Computed values

When a Br atom (bonded to 2 Ti of the surface) of adsorbed atomic Br on bare (001) surface of C54-TiSi<sub>2</sub> (coverage 0.64 per nm²) is calculated with PBEsol ΔSCF on r2SCAN+rVV10 geometries (remark: its lab check passed, but had no case like this; the thin slab distorts; the surface is metastable, as it has a lower form; includes a rearrangement of the slab; a bond of the surface opens), the Br 3d5/2 binding energy (referenced to the Fermi level, calibrated to one measured line) is 69.16 eV.

We ran r2SCAN ΔSCF on r2SCAN+rVV10 geometries on a Br atom (in BBr2; bonded to B; one of 2 alike) of the adsorbed product of the step O-H* + BBr3 → O-BBr2* + HBr on α-cristobalite SiO2(101) with 4.9 single silanols per nm² (coverage 0.61 per nm²) (remark: its lab check passed, but had no case like this; the product may have lower forms) and found that its Br 3d5/2 core ionization energy (relative to the vacuum level of the surface with no adsorbate, calibrated using one experimental peak) is 75.85 eV.

When a Br atom (bonded to H, and to Ga of the surface) of intact adsorbed HBr on bare GaN(10-10) (coverage 1.01 per nm²) is calculated with PBEsol ΔSCF on r2SCAN+rVV10 geometries (remark: its lab check passed, but had no case like this; at best metastable, as a reacted form is lower), the Br 3d5/2 core ionization energy (relative to the vacuum level of the surface with no adsorbate, calibrated using one experimental peak) is 76.47 eV.

When a Br atom (bonded to Si of the surface) of reacted HBr (split into Br (on Si) and H (on Ge)) on bare Si0.5Ge0.5(100), with buckled dimers (p(2×2)) (coverage 0.82 per nm²) is calculated with PBEsol ΔSCF on r2SCAN+rVV10 geometries (remark: its lab check passed, but had no case like this; one random arrangement of the alloy; other products may be lower), the Br 3d5/2 core ionization energy (relative to the vacuum level of the surface with no adsorbate, calibrated using one experimental peak) is 74.01 eV.